Calculated properties

compound, space group, system, method, remark, result
SiClCH3(ads) → SiCH3(ads) + Cl(ads) on Si-terminated NbSi2(10-12), -, -, optB88-vdW//rev-vdW-DF2, "the same calculation in rev-vdW-DF2 missed its lab check; only an estimate, as no saddle converged", activation energy (Ea) relative to the adsorbed reactant state 0.26 eV
amorphous InGaZnO_x (In/Ga/Zn molar ratio 5/1/3), -, "O atom (bonded to 2 In and 2 Zn; 2.77 Å from the defect) at an O vacancy (charge +2; the missing O was bonded to 3 In and 1 Ga; nearest metals In at 2.3 Å, In at 2.3 Å, Ga at 2.5 Å, In at 2.6 Å and In at 3.4 Å)", HSE06 on r2SCAN geometries, "such values missed their lab check; a learned potential made the glass; the sign means little, as η is near 1", electric quadrupole coupling constant C_Q of the O-17 nucleus 2.62 MHz
hydrolysis of the Ge-Ge bond in GeH(GeH3)F-GeH3 (a cluster model of germanium) in aqueous solution, -, "3 further explicit waters, in pure water, associative path", PBE0-D3(BJ)/SMD//B3LYP-D4, "this method missed its lab check; in ωB97M-V/SMD it lies below a neighboring minimum, so is no barrier from that side", "ΔG(TS3, H transfer) vs. separated reactants at 25 °C 127.5 kJ mol⁻¹"
aluminium, "Fm-3m, cubic", "freestanding nanowire (growth direction [110], diameter 1.98 nm), 55 atoms per repeat", r2SCAN meta-GGA, -, "bond deficit of the ideal cut normalised to the bulk bond count (r_cut = 3.38 Å) 13 %; undercoordinated atom fraction (as cut, before relaxation) 42 %"
zinc(II) oxide, -, "gold substitutional on zinc (Au_Zn), charge 0, spin 1/2, about Cs symmetry, nucleus: Zn with 4 O at 1.95 to 2.02 Å, 2.97 Å from the atom with the most spin, mean of 2 alike", HSE06 hybrid DFT, -, eQV_zz/h (⁶⁷Zn) 9.95 MHz; quadrupolar asymmetry parameter ηQ 0.72; Voronoi spin population of the atom 0.006 electrons; Ns↑ − Ns↓ in the atom's PAW sphere -0.002 electrons; p contribution to the site's PAW-sphere spin magnetisation -0.002 electrons; d-orbital spin population in the atom's PAW sphere 0.005 electrons
"W(110) slab, initially bare, with H surface coverage of 28.3 atoms per square nanometre", -, "reaction H(g) → H(surface), 0.85 nm² cell", r2SCAN+rVV10, this method missed its lab check, mean ΔE_rxn from zero up to this coverage -2.75 eV
a bilayer of GaSe-type Ga2SSe (Se-Ga-Ga-S from the bottom) on H-MoTe2 in AbA CbbC stacking, -, "sites lettered from the bottom, anions in capitals, strained to a common lattice", optB86b-vdW, not checked against measurements, electrostatic potential jump from the vacuum below to the vacuum above -204.3 mV; interlayer shear mode frequency in the rigid-layer approximation 11.9 1/cm; rigid-layer breathing mode frequency 23.8 1/cm
a-Al2O3 (7.2 OH/nm²), -, "reaction O-H* + SiH3Cl → O-SiH3* + HCl, 1.11 nm² cell", rev-vdW-DF2//r2SCAN+rVV10, r2SCAN+rVV10 missed its lab check on barriers; a higher saddle may lie on the way; includes a surface proton's move; one patch of a glass that a learned potential made; other bonds change too; the saddle may be that of another motion; the slab has a lower form, activation barrier from the adsorbed state 0.70 eV
gas-phase reaction SeH(OtBu) → Se + tBuOH, -, -, ωB97M-V//PBE0-D3(BJ), not checked against measurements; the products need a change of spin, enthalpy of activation at 298 K (one step) 166.7 kJ mol⁻¹; activation Gibbs energy ΔG‡ at 298 K and 1 bar for a single step 167 kJ mol⁻¹; activation Gibbs energy ΔG‡ at 500 K and 1 bar for a single step 168 kJ mol⁻¹; activation Gibbs energy ΔG‡ at 700 K and 1 bar for a single step 169 kJ mol⁻¹
Ir, Fm-3m, "free-standing 0.68 nm thick (110) film, 5 atomic layers", PBEsol on rescaled r2SCAN geometries, functionals differ widely on its moments, "g(EF), electronic density of states per atom at the Fermi level 1.76 states/(eV atom)"
gas-phase dissociation MeCN⁺ → CMe⁺ + N, -, parent molecule: acetonitrile, ωB97M-V//ωB97X-D3(BJ), not checked against measurements, dissociation energy (T = 0 K) 5.69 eV
H-elimination step cyclo[C(CHCH3)CHCHCHCHCH]* → cyclo[C(CHCH2)CHCHCHCHCH]* + H* on an Mo(321) slab, -, -, rev-vdW-DF2, not checked against measurements, reaction energy with each species adsorbed separately -0.49 eV
CuCo2S4, Fd-3m, r2SCAN structure, HSE06 hybrid DFT, -, "product of bulk resistivity and electron mean free path, ρ₀λ, for constant mean free path 20.6 ×10⁻¹⁶ Ω m²"
α-SiO2(0001) (quartz) bearing 9.7 geminal Si-OH groups per nm², -, "ordered monolayer of the silanetriol C6H8O3Si (O-H* + R-Si(OH)3 → O-Si(OH)2R* + H2O, R = phenyl)", optB88-vdW on rev-vdW-DF2 geometries, "this kind of calculation missed its lab check; the silanes aren't cross-linked; at one density or more, includes a rearrangement of the surface", more stable of the coverages 3.25 and 4.87 by energy per molecule 4.87 molecules/nm²
amorphous In-Ga-Zn oxide (In:Ga:Zn = 1:3:6), -, "Zn atom (bonded to 4 O; 3.14 Å from the defect) at an O vacancy (charge +2; the missing O was bonded to 1 Ga and 3 Zn; nearest metals Zn at 2.1 Å, Ga at 2.3 Å, Zn at 2.5 Å, Zn at 2.6 Å and Zn at 3.1 Å)", LAK on r2SCAN geometries, "such values missed their lab check; a learned potential made the glass; includes a lasting rearrangement of the glass; the sign means little, as η is near 1", ⁶⁷Zn C_Q 16.8 MHz
the aqueous cleavage of the Si-O bond of Si(CH3)2(OSi(CH3)3)-OSi(CH3)3 by OH⁻, -, "3 further explicit waters, etchant at 1 mol/L, associative path", LC-ωPBE-D3(BJ)/SMD//B3LYP-D4, "this method missed its lab check; in ωB97M-V/SMD it lies below a neighboring minimum, so is no barrier from that side", "G_rel of the 1st TS (forming Si–O bond, 25 °C, zero at separated reactants) 88.9 kJ mol⁻¹"
the reaction TiCpCl3* + H* → TiCpCl2* + HCl* on Si-terminated C49-TiSi2(021) (axes a < c < b), -, -, harmonic transition-state theory on RPBE//rev-vdW-DF2, "the surface itself rearranges; only an estimate, as no saddle converged", base-10 logarithm of the per-site reverse rate constant in s⁻¹ at 300 °C and unit coverages 5.5
step Si3H8* + Cl* → SiH3SiH2SiH2* + HCl* on CoSi2(111) with Si termination, -, -, harmonic transition-state theory on rev-vdW-DF2, "this method missed its lab check on barriers; an adsorbed state has a lower form, perhaps behind a barrier; a lower path, on which other bonds change too, may exist; a lower minimum lies just before the saddle; DFT didn't follow the whole path", "log10 of the forward rate constant in s⁻¹ at 200 °C, per site at unit coverages 3.7; log10 of the forward rate constant in s⁻¹ at 300 °C, per site at unit coverages 5.2; log10 of the forward rate constant in s⁻¹ at 400 °C, per site at unit coverages 6.2"
SiO2 model cluster Si(OSiH3)2(OH)-OH at the second transition state of its silicon–oxygen bond scission by H3PO4 in aqueous medium, -, "3 further explicit waters, etchant at 1 mol/L, associative path; at this point: H transfer", ωB97M-V/SMD//B3LYP-D4, -, WBI of the Si–O bond to the leaving group 0.62; central Si atomic charge (IAO) 1.88 e; charge of the departing O atom in the intrinsic atomic orbital basis -0.80 e
gaseous TiCl3(OiPr), -, name: trichloro(isopropoxo)titanium, ωB97M-V without VV10//ωB97X-D3(BJ), not checked against measurements, mean static electronic polarisability 18.2 Å3
solid Al(NMe3)2Cl2H, -, "molecular crystal, space group Pnma, 4 formula units per primitive cell", rev-vdW-DF2, -, "density 1.271 g/cm³; min(a, b, c) 9.097 Å; middle lattice constant 10.411 Å; largest of the lattice parameters a, b and c 11.982 Å"
ligand exchange reaction [Fe(H2O)6]³⁺ + C2H3N4⁻ → [Fe(C2H4N4)(OH)(H2O)4]²⁺ + H2O in water, -, "ligand, in any protonation state: 3-amino-1,2,4-triazole", ωB97M-V/SMD//B3LYP-D4 with 12 explicit outer waters, this method missed its lab check; the method's mean absolute error on like measurements is 1.8 log units, log stability constant (log₁₀ K) at 25 °C 12.6; standard molar Gibbs energy of reaction at 25 °C -72.1 kJ mol⁻¹
a-HfO2 (6.7 OH/nm²), -, "reaction EtI → I* + C2H5* (EtI = iodoethane), 1.19 nm² cell, gas at 10 Pa", transition-state theory on rev-vdW-DF2//r2SCAN+rVV10, this method missed its lab check on sticking probabilities; one patch of a glass that a learned potential made; with estimated vibrations, "kB T² d ln k/dT for the reaction from the adsorbed state at 250 °C 1.10 eV; lg(k/s⁻¹) for the reaction starting from the adsorbed state, 250 °C 2.3; log10(k_rev/s⁻¹) at 250 °C -1.8; log10 of forward reaction events per site per second at 250 °C, disregarding the reverse reaction -3.9"
CsCl-type NiAl(110)/3.4 N atoms per nm²/CsCl-type NiAl(110) junction, -, "listed from the bottom up, close-packed rows parallel", r2SCAN meta-GGA, an idealized interface, mean Bader partial charge of N in the interlayer -2.31 e; minimum N-Al distance 1.93 Å; minimum N-Ni distance 1.89 Å
diamond cubic Si, Fd-3m, "Ag on Si's site, charge -1, spin 1, about C3v symmetry, nucleus: Si with 4 Si at 2.35 to 2.36 Å, 6.02 Å from the atom with the most spin, mean of 3 alike", HSE06 hybrid DFT, the ground state is unsure; the isotropic part lacks core polarization, isotropic hyperfine constant a(²⁹Si) -7.48 MHz; b(²⁹Si) (A∥ = a + 2b) -1.38 MHz
reaction cyclo[CH2CH2CH2CHCHCH]* → chd* + H* on Ru/Si-terminated CsCl-type RuSi(110), -, "chd: 1,3-cyclohexadiene", rev-vdW-DF2, -, r(C···H) of the scissile bond in the transition structure 1.66 Å; magnitude of the imaginary frequency at the transition state in the rigid-slab approximation 609 1/cm; total net Bader charge of the adsorbed species in the TS geometry -0.28 e; ZPE difference between transition state and initial state -0.14 eV
acid–base equilibrium [Au(NH3)(H2O)3]³⁺ ⇌ H⁺ + [Au(NH3)(OH)(H2O)2]²⁺ in aqueous medium, -, -, PBE0-D3(BJ)/SMD//B3LYP-D4 with no outer waters and a literature proton hydration energy, the same calculation in ωB97M-V/SMD missed its lab check; the method's mean absolute error on like measurements is 4.1 log units, ionisation constant pKa at 25 °C -15.2
an isolated pair of neutral Zn and Rh atoms, -, "lowest electronic state found, relative to the separate atoms", scalar-relativistic MP2, not checked against measurements, two-body interaction energy at 0.6 Å separation 1078.8 eV; two-body interaction energy at 0.7 Å separation 598.2 eV; two-body interaction energy at 0.8 Å separation 354.1 eV; two-body interaction energy at 0.9 Å separation 218.3 eV; two-body interaction energy at 1 Å separation 136.6 eV; two-body interaction energy at 1.1 Å separation 86.00 eV
gaseous Mo(CF3)Cl5, -, name: pentachloro(trifluoromethyl)molybdenum, binary-encounter-Bethe (BEB) theory on Hartree-Fock orbitals with an ωB97M-V threshold, not checked against measurements; Hartree-Fock's electronic state may differ from DFT's, total electron-impact ionization cross section Q_ion(100 eV) 21.6 Å²; total electron-impact ionization cross section Q_ion(200 eV) 17.8 Å²; total electron-impact ionization cross section Q_ion(500 eV) 10.8 Å²; total electron-impact ionization cross section Q_ion(1000 eV) 6.64 Å²
indium gallium zinc oxide, "P2/m, monoclinic", "tin–vacancy complex (Sn_Ga–V_O), Ga and Zn ordered in rows, charge +1, on the O site with 2 Ga at 1.88 to 2.15 Å and 2 Zn at 1.97 Å, atom: Sn with 4 O at 2.07 to 2.25 Å, part of the defect", r2SCAN ΔSCF, "such values missed their lab check, which had only other elements", Sn 3d core-level binding energy shift relative to substitutional Sn on the Ga site in charge state +1 -0.82 eV; initial-state Sn 3d binding-energy shift with respect to the Sn_Ga defect with charge +1 -0.41 eV; final-state relaxation contribution to the Sn 3d BE shift (reference: Sn on the Ga sublattice at charge +1) -0.41 eV
O vacancy near the interface of SiO2 on polar 4H-SiC surfaces, -, "2.6 Å into the amorphous SiO2 from interface 1, the Si face, (0001), of 4H-SiC against SiO2, at a site bonded to 2 Si", HSE06 hybrid DFT, one site in one model, net spin moment of the cell at charge 0 0.00 Bohr magnetons; minimum Si–Si distance across the vacancy (q = 0) 2.41 Å
θ-copper dialuminide, "I4/mcm, tetragonal", tin substitutional on aluminum (Sn_Al), r2SCAN meta-GGA, not checked against measurements, "P_min, lowest principal value of the elastic dipole tensor Pij (P > 0 for expansion) 5.1 eV; intermediate eigenvalue of the elastic dipole tensor (positive for lattice expansion) 5.9 eV; largest principal value of the elastic dipole tensor (positive for lattice expansion) 7.8 eV"